Simulation summary

| Compound | Space group | Case | Theory | Remark | Result | expt. |
|---|---|---|---|---|---|---|
| Ge2SnSiO8 | Pm | +1% biaxial strain in the (001) plane | PET-OMat-S+D3(BJ) (machine-learned potential) | - | V/N 9.9 Å³/atom | - |
| PdAu7 | Cmmm, No. 65 | under uniaxial strain of -3% in the [100] direction | EAM (force field) | - | V/N 16.6 Å³/atom | - |
| ordered PbS0.5Te0.5 | Pmm2, No. 25 | (100) in-plane biaxial strain of +1.5% | PBE | - | average electron effective mass 0.22 m0 | - |
| corundum-type indium oxide | R-3c, No. 167 | under uniaxial strain of +1.5% in the [0001] direction | PBEsol | - | mean strain normal to the load axis -0.393 % | - |
| LaSb2 (lanthanum diantimonide) | Cmce, No. 64 | - | PET-OMat-S (machine-learned potential) | - | V/N 30.9 Å³/atom | - |
| 4H-Ag | P63/mmc | +2.25% shear strain between [1-100] and [0001] | PW91 | - | DOS within ~0.2 eV of EF 0.276 states/eV per atom; average electron speed at the Fermi level 13.39 10⁵ m/s | - |
| Pb2ZrSnO6 | Pmm2, No. 25 | - | PBE | - | directional harmonic mean hole mass ⟨1/mh*⟩⁻¹ 0.648 m0 | - |
| half-Heusler NbCoSb | - | - | rVV10 | - | V/N 18.3 Å³/atom | - |
| InGa4AlAs6 | P3m1, No. 156 | under uniaxial strain of -1.5% in the [0001] direction | PBEsol | doubtful: the gap is so narrow that the bands may be inverted | directional harmonic mean hole mass ⟨1/mh*⟩⁻¹ 0.104 m0 | - |
| Ba2Hf2Bi3Br3 | P-6m2, No. 187 | - | PET-OMat-S (machine-learned potential) | - | V/N 34.1 Å³/atom | - |
| cubic boron antimonide | - | - | LDA | - | orientationally averaged electronic relative permittivity εr,∞ 11.00; n_avg (long-wavelength limit, mean over directions) 3.316; birefringence (ne − no) 0.000 | - |
| ordered Cs0.5Na0.5H | R-3m, No. 166 | - | PBEsol | doubtful | directional harmonic mean hole mass ⟨1/mh*⟩⁻¹ 0.744 m0 | - |
| PbSiCSn | P3m1, No. 156 | - | r2SCAN | - | DOS within ~0.4 eV of EF 0.305 states/eV per atom | - |
| CCTO (calcium copper titanate) | - | - | PBE | - | net magnetic moment μ 0.15 μB per atom | - |
| ordered Hf0.5Zr0.5GeO4 | I-4, No. 82 | +1% axial strain along [110] at fixed cross-section | HSE06@PBE | - | computed Eg 5.79 eV | - |
| BiFeO3 (bismuth ferrite) | R3c, No. 161 | (10-10) in-plane biaxial strain of -1% | r2SCAN | - | net magnetic moment μ 0.84 μB per atom | BiFeO3 (perovskite): saturation moment per atom = 0.01 μB (in a saturating field, 5 K, weak ferromagnetism of canted antiferromagnet, epitaxial film, SQUID magnetometry) |
| YAl3O6 | R3, No. 146 | under uniaxial strain of +2.4% in the [0001] direction | r2SCAN | - | V/N 9.7 Å³/atom | - |
| In4PSb3 | Pmm2 | - | r2SCAN | - | computed Eg 0.00 eV | - |
| ordered Ba0.5Sr0.5Hf0.5Ti0.5O3 | P4/nmm, No. 129 | (001) in-plane biaxial strain of -1.5% | HSE06 | - | computed Eg 3.35 eV | - |
| beta-sodium thioantimonate | - | at 1 GPa | r2SCAN | - | cell length a 7.071 angstrom; calculated density 2.996 g/cm³; mean nearest-neighbour distance 2.553 angstrom; shortest S–neighbor distance in the first coordination shell 2.343 angstrom; distance from S to its farthest first-shell neighbor 2.343 angstrom; change in cell volume -3.852 % | Na3SbS4 (cubic, I-43m) at ambient pressure: a = 7.191 Å |
| Fe4Co3Pd | Cmmm, No. 65 | fixed Fe4Co3Ni cell | WC | - | DOS within ~0.2 eV of EF 0.961 states/eV per atom; spin polarisation in the vicinity of the Fermi level -70.11 %; maximum local spin moment 2.760 Bohr magnetons | - |
| AuSn2 | Fm-3m, No. 225 | - | PET-MAD-S 1.6 (machine-learned potential) | - | lowest Γ-point phonon frequency excluding acoustic modes (imaginary reported as negative) 109.2 cm⁻¹ | - |
| PdAg7 | Pmm2, No. 25 | - | LDA | - | DOS within ~0.2 eV of EF 0.293 states/eV per atom | - |
| Fe6CoNi5 | P4/mmm, No. 123 | - | MACE-MPA-0 (machine-learned potential) | without LO-TO splitting | ω_max(Γ) 245 cm⁻¹ | - |